Calculated properties

Experiment gives CaB6 (Pm-3m) a band gap of 1.0 eV (at X point, approximate, ARPES). Within r2SCAN meta-GGA, CaB$_6$ in Pm-3m is found to have a computed band gap of 0.00 eV. Within SCAN0, normal spinel Mg$_2$SnO$_4$ is found to have a computed band gap of 4.82 eV. Within r²SCAN+SOC, La$_4$Ru$_4$AlGa in C2 ((100) plane strained biaxially by -1.2%) is found to have a computed band gap of 0.00 eV. Within HSE06 hybrid DFT, Pt$_2$S$_2$SeTe in P2$_1$/m is found to have a computed band gap of 0.00 eV.